gurimite (barium orthovanadate), (0001) face, Ba termination above 3 O, from the bulk band edges by HSE06 → ionization potential 5.43 eV
Fe3Pd4 (C2/m), (001) surface, ending in Pd over Pd and Fe by r2SCAN → perpendicular relaxation of the outermost palladium atoms away from the slab's central plane -0.08 Å
Ru1 Sb1 Te1 (No. 4), (001) face, Sb termination above Te, from the bulk band edges by HSE06 → CBM depth below vacuum 3.94 eV
monoclinic hafnium oxide (No. 14), interstitial Ag atom by DD-RSH-CAM (remark: further charges may be stable) → (2+/3+) level relative to the valence band maximum 1.50 eV, (2+/3+) level's depth below the conduction band minimum 5.37 eV, (+/2+) level relative to the valence band maximum 2.13 eV, (+/2+) level's depth below the conduction band minimum 4.73 eV, (-/+) level relative to the valence band maximum 5.57 eV, (-/+) level's depth below the conduction band minimum 1.30 eV
Ca1 F1 Sb1 Zn1 (No. 129), (102) face, ZnF termination above Sb, from the bulk band edges by HSE06 → ionization potential 3.88 eV
barium nitride hydride (Ba2NH) (No. 166), vacancy on the N sublattice by HSE06 (remark: further charges may be stable) → (2+/3+) level relative to the valence band maximum 0.36 eV, (2+/3+) level's depth below the conduction band minimum 1.62 eV, (+/2+) level relative to the valence band maximum 1.35 eV, (+/2+) level's depth below the conduction band minimum 0.63 eV
YBS3O12 (C2/c), B vacancy, in the growth that favours it most by r²SCAN with HSE06 band edges (remark: further charges may be stable) → formation energy (EF = Eg/2) 0.86 eV
monoclinic zirconia, vacancy on the O sublattice by HSE06 (remark: at or just beyond a band edge in HSE06) → (2-/-) level relative to the valence band maximum 5.28 eV, (2-/-) level's depth below the conduction band minimum -0.07 eV
Ho3Mn3Ga2Si (P-62m), (11-20) surface, ending in Mn over 2 Ho by r2SCAN → workfunction 2.98 eV
LaIrSi (P213), (100) surface, ending in Ir over La by r2SCAN → average surface stress (fxx + fyy)/2 (positive in tension) 0.8 N/m
Hf0.75Ag0.25 (No. 194), randomly substituted solid solution by r2SCAN → mean nearest-neighbour Ag–Ag distance 3.06 Å, average Ag–Hf nearest-neighbor distance 3.07 Å, mean nearest-neighbour Hf–Hf distance 3.11 Å
orthorhombic scandium molybdate, C on the O site, Wyckoff 8d, x = 0.17, y = 0.36, z = 0.2 by r²SCAN with HSE06 band edges (remark: further charges may be stable) → zero-phonon line for electron capture in charge state +3 2.82 eV, Franck–Condon shift for electron capture at charge +3 1.75 eV, mean phonon energy Eph for capture of an electron by the +3 charge state 32 meV, HR factor S, lower limit (e⁻ capture, charge state +3) 54.9, classical barrier for nonradiative electron capture in the +3 charge state 0.16 eV, PL peak position for radiative electron capture by the +3 charge state 1.07 eV